First-principles data

| formula | system | method | remark | energy change on moving the solute from a substitutional site in bulk Mo to the segregation site [eV] |
|---|---|---|---|---|
| Be at the Σ5 (210)/[001] symmetric tilt GB in body-centred cubic Mo | most compressed Mo substitutional site, solute coverage 1/0.89 nm⁻² | r2SCAN | this method missed its lab check | -0.64 |
| Be at the Mo(001)/TiN(001) coincidence interface | ground-state interstitial site, one solute per 0.79 nm² of interface, 8:9 surface-cell match, rotation angle 45°, TiN under -0.7% and -0.7% in-plane strain | r2SCAN | not checked against measurements; an idealized interface, with no sites tried inside the TiN | -0.59 |